In2MoO6 (space group P42/mnm) / r2SCAN+U+rVV10 / modulus of rigidity (G): 73 GPa / modulus of elasticity: 194 GPa
BaAgInSn₂ (space group I4mm) / r2SCAN+rVV10 / modulus of rigidity (G): 19 GPa / modulus of elasticity: 52 GPa
Sm₂InTe (space group Cmcm) / r2SCAN+rVV10 / modulus of rigidity (G): 35 GPa / modulus of elasticity: 89 GPa
TiTa₄W₃ (space group Pmmm) / DFT-PBEsol / modulus of rigidity (G): 82 GPa / modulus of elasticity: 220 GPa
ordered Ba₁.₈₇₅Sr₀.₁₂₅MnI₆ (space group P1) / r2SCAN+U+rVV10 / modulus of rigidity (G): 9 GPa / modulus of elasticity: 24 GPa
CsTbS2 (space group P63/mmc) / r2SCAN+rVV10 / modulus of rigidity (G): 28 GPa / modulus of elasticity: 71 GPa
TmNiC₂ (space group Amm2) / DFT-r2SCAN / modulus of rigidity (G): 110 GPa / modulus of elasticity: 274 GPa
La₃PtSi₃ (space group Imm2) / r2SCAN+rVV10 / modulus of rigidity (G): 34 GPa / modulus of elasticity: 89 GPa
Ba₂Ga₃Ge (space group Fmmm) / r2SCAN+rVV10 / modulus of rigidity (G): 39 GPa / modulus of elasticity: 92 GPa
Hf6CoGa2 (space group P-62m) / DFT-PBEsol / modulus of rigidity (G): 64 GPa / modulus of elasticity: 165 GPa
SrPdCd₄ (space group Cmcm) / DFT-r2SCAN / modulus of rigidity (G): 16 GPa / modulus of elasticity: 42 GPa
LiCuMnO₄ (space group Imma) / DFT-r2SCAN / modulus of rigidity (G): 70 GPa / modulus of elasticity: 181 GPa
MgBeTe₂ (space group I-42d) / DFT-r2SCAN / modulus of rigidity (G): 23 GPa / modulus of elasticity: 60 GPa
Sc2Fe3Al (space group P63/mmc) / DFT-r2SCAN / modulus of rigidity (G): 67 GPa / modulus of elasticity: 166 GPa
Bi₇NbSb₂₄S₄₈ (space group Cm) / r2SCAN+rVV10 / modulus of rigidity (G): 18 GPa / modulus of elasticity: 45 GPa
CrSiS3 (space group R-3) / r2SCAN+rVV10 / modulus of rigidity (G): 26 GPa / modulus of elasticity: 65 GPa